Computed values

Within r²SCAN, tetragonal SrNi4As3 in P4/mmm, no. 123 is found to have an interband ε2 (0.5 eV) of 81, an interband ε2 (0.75 eV) of 37, an interband ε2 (1 eV) of 25, an interband ε2 (1.25 eV) of 22, an interband ε2 (1.5 eV) of 19 and an interband ε2 (2 eV) of 9.2.

Within r²SCAN, orthorhombic TiCrGe in Pnma, no. 62 is found to have a plasma frequency of 2.82 eV, a rms Fermi velocity of 3.01 ×10⁵ m/s, a resistivity times mean free path of 20.1 ×10⁻¹⁶ Ω m², a lowest plasma frequency of 1.07 eV, a highest plasma frequency of 4.60 eV and a resistivity times mean free path along best axis of 7.85 ×10⁻¹⁶ Ω m².

hexagonal Ca3PdSn3Ge2 in P-62m, no. 189 was studied in r²SCAN, where its absorption of a small sphere in water (400 to 700 nm) equals 15 μm²/μm³ and its absorption of a small sphere in water (700 to 1350 nm) equals 5.7 μm²/μm³.

monoclinic Ba8In2Bi in C2/m, no. 12 was studied in r²SCAN, where its sizes of spin moments (with spin-orbit coupling, Ba) equals 0.11 μB and its net spin moment (with spin-orbit coupling) equals 2.92 μB per formula unit.

orthorhombic Zr2Ir2Al in Immm, no. 71 was studied in r²SCAN, where its elastic constant (C44) equals 32.5 GPa, its elastic constant (C55) equals 50.3 GPa and its elastic constant (C66) equals 43.7 GPa.

rhombohedral Ba2SrBiO6 in R-3, no. 148 was studied in HSE, where its sizes of the largest moments within atomic spheres (O) equals 0.17 μB.

Within r2SCAN+rVV10, Pb3Pa2Se8 in C2/m is found to have a nearest neighbours (Pa–Se) of 2.68 Å and a nearest neighbours (Pb–Se) of 2.96 Å.

monoclinic Ba3Au2Sb2 in C2/m, no. 12 was studied in r2SCAN+rVV10, where its absorption of a small sphere in water (400 to 700 nm) equals 13 μm²/μm³ and its absorption of a small sphere in water (700 to 1350 nm) equals 9.5 μm²/μm³.